DFT results

YW2MoO8 in P2/c / HSE06 hybrid DFT / calculated least direct gap: 1.55 eV